First-principles data

At the AK13 level, SnCaAg2Cl6 (R3) (in the Ag2PbSnCl6 lattice) shows an average electronic part of the relative permittivity of 3.066, a direction-averaged n(0) of 1.751 and a Δn (ne − no) of -0.058.

According to r²SCAN, Nb2WTa2C5 (P3m1) (remark: doubtful) has an ab-plane electron-phonon resistivity at 300 K of 76.67 micro-ohm cm, a 300 K lattice-scattering resistivity along c of 301.7 micro-ohm cm, a total EPC strength λ of 1.910 and an electron MFP at 300 K of 1.214 nm.

According to HSE, InSc2Te (R3m) (in the Sc2InSe lattice) (remark: doubtful) has an average vF of 3.817 10⁵ m/s.

According to HSE, AuSr2P (R3m) (in the Ba2AuP lattice) has a computed min. direct gap of 1.407 eV.

According to HSE, Pd2LaCaAs2 (P-3m1) (uniaxial [11-20] strain of +3.6%) has a DOS near EF (about ±0.2 eV) of 0.223 states/eV per atom and a uniaxial normal stress (compression negative) of 3.994 GPa.

At the r²SCAN level, HgNa2SiS4 (I-42m) (uniaxial [110] strain of -3%) shows an E_strain of 4.415 meV/atom and a uniaxial normal stress (compression negative) of -1.958 GPa.

At the HISS level, Zr3MnO (Pm-3m) shows a DOS near EF (about ±0.2 eV) of 0.502 states/eV per atom, a spin polarisation near the Fermi level of -31.88 % and a largest local spin magnetic moment μ_spin of 4.528 μ_B.

According to GGA-PBEsol, copper indium telluride (I-42d) ((110) plane strained biaxially by -0.5%) (remark: doubtful: the gap is so narrow that the bands may be crossed or inverted) has a computed energy band gap of 0.04 eV. Experimentally, unstrained CuInTe2 (chalcopyrite, I-42d) has a band gap of 0.95 eV (298 K).

At the HSE level, AlNaS2 (P-3m1) shows a computed energy band gap of 3.71 eV.

According to HSE06+D3(BJ), PtNO2F6 (Cmmm) (at p = 6 GPa) has a largest local spin magnetic moment μ_spin of 0.487 μ_B.

According to r²SCAN, Ag3Al (Cmmm) has a volumetric mass density of 8.701 g/cm³, an average nearest-neighbor distance of 2.856 Å, an a-axis length of 5.746 Å, a unit cell dimension b of 7.949 Å, a cell length c of 2.930 Å and a mean distance between the silver site and the 12 closest atoms of 2.871 Å. In experiments on Ag3Al (Mn type (cP20), P4332), the density is 8.7 g/cm³.

According to SevenNet-l3i5 (machine-learned potential), MgCa4O5 (I4/m) has an atomic volume of 13.3 Å³ per atom.